Simulation summary

Calculations on $\mathrm{K_{La}}$ (site 1 of 2) in LaY (P3m1) (dopant: K, 4.17%) with DFT-r2SCAN yield a length of lattice vector a of 3.702 Å, a lattice constant c of 11.94 Å, a ⟨d⟩ from the doped site to its 12 NNs of 3.849 Å and a ΔV$_{atom}$/V$_{atom}$ of 0.735 %.
With DFT (LDA), we obtain for the (001) surface of ScAlO3 perovskite (Pnma) (7.5 Å film) an ionization potential of 6.76 eV.
With DFT-PBEsol, we obtain for neutral $\mathrm{V_{F}}$ (site 1 of 3) in F$_6$KMg$_2$Rb (P4/mmm) (pure-element reservoirs, 30-atom supercell) an energy of formation of 6.72 eV.
Calculations on $\mathrm{O_{N}}$ (site 2 of 4) in CN$_7$Zr$_8$ (P-1) (on 1 of 14 sublattice sites) with DFT-r2SCAN yield a substitution energy E$_{sub}$ of -1.61 eV.
Calculations on a (001) thin film of Cu (thickness ~11 Å, Ni replacing the outermost Cu atoms) with DFT-PBEsol yield a workfunction of 5.06 eV.
Calculations on Co$_3$PdSi$_8$ (Cmmm) with PW91 yield a DOS within ~0.4 eV of E$_F$ of 0.260 states/eV per atom.
With PBE+D3(BJ), we obtain for Bi$_2$Sb$_2$Se$_3$Te$_3$ (Pm) an avg. distance from Te to its 3 NNs of 3.052 Å and an avg. distance from Se to its 3 NNs of 2.912 Å.
Calculations on a (010) slab of Al$_5$AuCu$_4$ (Cm) (4.1 Å thick) with BLYP yield a workfunction of 4.01 eV.
Calculations on $\mathrm{Bi_{Ta}}$ (next to 3 S and 3 Se) in S$_2$Se$_2$TaW (P3m1) (on 1 of 6 sublattice sites) with optB88-vdW yield a DOS within ~0.4 eV of E$_F$ of 0.314 states/eV per atom.
Calculations on Ge$_2$HfSi$_2$Ti (F222) with DFT (LDA) yield a DOS within ~0.4 eV of E$_F$ of 0.357 states/eV per atom.
Calculations on the (001) surface of Ni3In2Sb2 (C2/m) (15.4 Å film) with DFT-PBE yield a workfunction of 4.39 eV.
With DFT-PBEsol, we obtain for a two-dimensional crystal of Mo$_2$S$_6$W (Cm) (2-layer-thick film) a calculated lowest direct band-gap energy E$_{dir}$ of 1.554 eV.